Calculated properties

PBEsol ΔSCF on r2SCAN+rVV10 geometries run on adsorbate-free Co (0001) facet, surface Co atom (bonded to 2 H and 9 Co; 0.1 Å above the adsorbate-free surface's top heavy atom) beside reacted AsH3 (split into As (on Co) and 3 × H (on Co)), coverage 1.19 per nm² (remark: its lab check passed, but had no case like this; its calibration, in a metal, may not carry over; other products may be lower; about the mean of a spin-split line) finished: BE(Co 2p3/2) relative to the Fermi edge with single-line experimental calibration = 778.23 eV
PBEsol ΔSCF on r2SCAN+rVV10 geometries run on bare CoSi2(111), ending in a Si-Co-Si trilayer, surface Co atom (bonded to 7 Si, and to Hf of the adsorbate; 0.6 Å below the adsorbate-free surface's top heavy atom; one of 3 alike) beside intact adsorbed Hf(NEtMe)4, coverage 0.91 per nm² (remark: its lab check passed, but had no case like this; its calibration, in a metal, may not carry over) finished: BE(Co 2p3/2) relative to the Fermi edge with single-line experimental calibration = 778.43 eV
PBEsol ΔSCF on r2SCAN+rVV10 geometries run on adsorbate-free Rh (111) facet, Co atom (in C10H10Co2O4; bonded to 4 C, and to 3 Rh of the surface) of reacted dicobalt hexacarbonyl tert-butylacetylene (split into C10H10Co2O4 (on Rh) and 2 × CO (on Rh)), coverage 1.01 per nm² (remark: its lab check passed, but had no case like this; its calibration, in a metal, may not carry over; other products may be lower; less sure for a transition metal in a compound) finished: BE(Co 2p3/2) relative to the Fermi edge with single-line experimental calibration = 778.82 eV
PBEsol ΔSCF on r2SCAN+rVV10 geometries run on Si(100)-(2×1), with one H on each dimer atom, Co atom (in C5H5Co; bonded to 5 C, and to 3 Si of the surface) of the adsorbed product of the step Si-H* + CoCp2 → Si-Co(C5H5)* + CpH, coverage 0.85 per nm² (remark: its lab check passed, but had no case like this; its calibration, in a metal, may not carry over; the product may have lower forms; about the mean of a spin-split line; less sure for a transition metal in a compound) finished: Co 2p3/2 core-level binding energy (CLBE, from the surface's pre-adsorption vacuum level, aligned to one measured peak) = 783.49 eV